DFT results

Zr substituting for Hf at the 180° domain wall on (110) in ferroelectric orthorhombic (Pca2_1) HfO2, tetragonal component reversed, polar layers kept in register, charge 0, site (0, 0, 0) in fractional coordinates of the non-polar parent cell, 73 Å² of wall for each defect by PBEsol on r2SCAN+rVV10 geometries (remark: not checked against measurements) -> Eb to the domain wall (positive if attractive) 0.000 eV, magnitude of the defect energy difference between the two domains 0.001 eV
substitutional F on the O site at the 180° domain wall lying in the (21-30) plane of wurtzite ZnO, IDB* with kinks 2.5 u.c. apart, migration step = shift of the existing kinks, q = +1, A_wall = 89 Å² per defect by r2SCAN+rVV10 (remark: not checked against measurements; uncorrected for its images' field, which can attract the wall) -> Eb to the domain wall (positive if attractive) 0.155 eV, magnitude of the defect energy difference between the two domains 0.001 eV
Sr_Hf–V_O complex at the 180° (100) domain wall in orthorhombic Pca2_1 Hf0.5Zr0.5O2, tetragonal distortion pattern reversed, polar layers aligned, cation layers alternating along c, charge state 0, defect pair at (0, 0, 0) and (0.25, -0.25, 0.25) in the nonpolar parent cell, 3-fold coordinated O site, wall area 51 Å² per pair by LDA on r2SCAN+rVV10 geometries (remark: not checked against measurements; the wall slides freely from some places) -> Eb to the domain wall (positive if attractive) 1.128 eV
substitutional Zn on the Al site at the 180° domain wall lying in the (10-10) plane of wurtzite AlN, IDB* zigzag wall, q = -1, 185 Å² of wall per defect by r2SCAN on r2SCAN+rVV10 geometries (remark: not checked against measurements; uncorrected for its images' field, which can attract the wall) -> Eb to the domain wall (positive if attractive) 0.047 eV, magnitude of the defect energy difference between the two domains 0.000 eV